* Sr2AgTl (space group P2_1/m): GGA-PBEsol formation energy per atom -0.32 eV per atom
* GaBP2 (space group R3m): vdW-DF3-opt2 formation energy per atom -0.17 eV per atom